First-principles data

| crystal | method | remark | migration barrier on the upper terrace, by hopping [eV] | diffusion barrier for hopping along the lower step edge [eV] | hopping barrier for interlayer transport down the step, measured from the upper-edge site [eV] | ES barrier for descent by hopping, E_saddle(step) − E_saddle(terrace) [eV] | step-down diffusion barrier via atomic exchange, relative to the upper-edge site [eV] | step-edge (Ehrlich–Schwoebel) barrier for interlayer exchange, descent saddle minus terrace saddle [eV] |
|---|---|---|---|---|---|---|---|---|
| a single Cu adatom at an A step (with a square microfacet), with Si in every second site of its edge, of Cu(111) | r2SCAN+rVV10 | this method missed its lab check on barriers; the added element's arrangement is assumed | 0.098 | 0.440 | 0.312 | 0.302 | 0.230 | 0.220 |